Calculated properties

| Formula | Case | Method | Remark | log₁₀ of the rate of crossing the barrier from the gas, per free site, in s⁻¹, at p = 1 Torr and T = 100 °C | log₁₀ of the rate of crossing the barrier from the gas, per free site, in s⁻¹, at p = 1 Torr and T = 200 °C | log₁₀ of the rate of crossing the barrier from the gas, per free site, in s⁻¹, at p = 1 Torr and T = 300 °C | log₁₀ of the rate of crossing the barrier from the gas, per free site, in s⁻¹, at p = 1 Torr and T = 400 °C | log10(k/s⁻¹) from the adsorbed state at 100 °C | log10(k/s⁻¹) from the adsorbed state at 200 °C |
|---|---|---|---|---|---|---|---|---|---|
| silanol-terminated SiO2(101) in the α-cristobalite structure, αOH = 4.9 OH/nm² (single silanols only) | reaction O-Ni(acac)* + N2H4 → O-Ni(NHNH2)* + Hacac (co-reactant's ligand exchange; following O-H* + Ni(acac)2 → O-Ni(acac)* + Hacac; the grafted Ni is bonded to one O and one OH of the surface), 1.63 nm² cell | transition-state theory on ωB97M-V//r2SCAN+rVV10 | r2SCAN+rVV10 missed its lab check on barriers; a spin crossing wasn't calculated; the products lie above the transition state | -3.9 | -3.0 | -2.3 | -1.9 | -2.8 | 0.6 |